Computed values

| Compound | System | Functional | Remark | Transition level above valence band of InP (-2/-3) [eV] | Transition level below conduction band of InP (-2/-3) [eV] | Transition level above valence band of amorphous Al2O3 (-2/-3) [eV] | Transition level below conduction band of amorphous Al2O3 (-2/-3) [eV] |
|---|---|---|---|---|---|---|---|
| vacant In site near the interface of Al2O3 with In-terminated InP(001) | 9.4 Å into the InP from interface 2, the lower cation-terminated (001) face of InP against Al2O3, at a site bonded to 4 P | hybrid DFT (HSE06) | one site in one model; a metastable level; this method missed its lab check | 1.01 | 0.31 | 2.23 | 3.21 |